{"compound": "NpHgCsTe3", "space_group": "Cmcm, #63", "method": "r²SCAN+rVV10 shifted to the HSE06 gap", "refractive index at long wavelengths": 2.67, "electronic permittivity": 7.13, "refractive index at 589 nm": 3.18, "birefringence at long wavelengths": 0.277, "birefringence at 589 nm": 0.927, "onset of direct absorption at 1 per μm [eV]": 1.88}
{"compound": "MgNaCsTe2", "space_group": "C2/m, #12", "method": "r²SCAN+rVV10 shifted to the HSE06 gap", "refractive index at long wavelengths": 2.12, "electronic permittivity": 4.49, "refractive index at 589 nm": 2.25, "birefringence at long wavelengths": 0.029, "birefringence at 589 nm": 0.042, "Abbe number": 11}
{"compound": "Hf3Ag2OF12", "space_group": "R-3m, #166", "method": "r²SCAN shifted to the HSE06 gap", "refractive index at long wavelengths": 1.65, "electronic permittivity": 2.72, "refractive index at 589 nm": 1.66, "birefringence at long wavelengths": 0.017, "birefringence at 589 nm": 0.018, "Abbe number": 75}
{"compound": "Ni2Tl2NaF7", "space_group": "I4/mmm, #139", "method": "r²SCAN+U shifted to the HSE06 gap", "refractive index at long wavelengths": 1.75, "electronic permittivity": 3.08, "refractive index at 589 nm": 1.79, "birefringence at long wavelengths": 0.019, "birefringence at 589 nm": 0.022, "Abbe number": 29}
{"compound": "BiNiV2O8", "space_group": "P-3m1", "method": "r²SCAN+U shifted to the HSE06 gap", "refractive index at long wavelengths": 2.30, "electronic permittivity": 5.27, "refractive index at 589 nm": 2.63, "birefringence at long wavelengths": 0.148, "birefringence at 589 nm": 0.123, "onset of direct absorption at 1 per μm [eV]": 2.12}
{"compound": "CsSrF3", "space_group": "Pm-3m", "method": "r²SCAN shifted to the HSE06 gap", "refractive index at long wavelengths": 1.47, "electronic permittivity": 2.17, "refractive index at 589 nm": 1.48, "Abbe number": 87, "onset of direct absorption at 1 per μm [eV]": 8.44, "calculated onset above band gap [eV]": 0.05}
{"compound": "C14H12BrNO2", "space_group": "Pc, #7", "method": "r²SCAN+rVV10 shifted to the HSE06 gap", "refractive index at long wavelengths": 1.91, "electronic permittivity": 3.66, "refractive index at 589 nm": 2.05, "birefringence at long wavelengths": 0.161, "birefringence at 589 nm": 0.165, "Abbe number": 5.4}
{"compound": "Ag2HgCdF8", "space_group": "F222", "method": "r²SCAN shifted to the HSE06 gap", "refractive index at long wavelengths": 1.76, "electronic permittivity": 3.09, "refractive index at 589 nm": 1.81, "birefringence at long wavelengths": 0.209, "birefringence at 589 nm": 0.249, "Abbe number": 17}
{"compound": "HoY2Ag3S6", "space_group": "C2/m", "method": "r²SCAN+rVV10 shifted to the HSE06 gap", "refractive index at long wavelengths": 2.56, "electronic permittivity": 6.56, "refractive index at 589 nm": 2.72, "birefringence at long wavelengths": 0.101, "birefringence at 589 nm": 0.138, "Abbe number": 13}
{"compound": "V4Zn4Cs2O15", "space_group": "C2/c, #15", "method": "r²SCAN shifted to the HSE06 gap", "refractive index at long wavelengths": 1.82, "electronic permittivity": 3.31, "refractive index at 589 nm": 1.86, "birefringence at long wavelengths": 0.027, "birefringence at 589 nm": 0.029, "Abbe number": 27}
{"compound": "GdSbO4", "space_group": "P2_1/c, #14", "method": "r²SCAN shifted to the HSE06 gap", "refractive index at long wavelengths": 1.97, "electronic permittivity": 3.90, "refractive index at 589 nm": 2.01, "birefringence at long wavelengths": 0.043, "birefringence at 589 nm": 0.044, "Abbe number": 38}
{"compound": "C5H16Cl2O9P2Zn", "space_group": "P-1, #2", "method": "r²SCAN+rVV10 shifted to the HSE06 gap", "refractive index at long wavelengths": 1.60, "electronic permittivity": 2.56, "refractive index at 589 nm": 1.61, "birefringence at long wavelengths": 0.073, "birefringence at 589 nm": 0.077, "Abbe number": 63}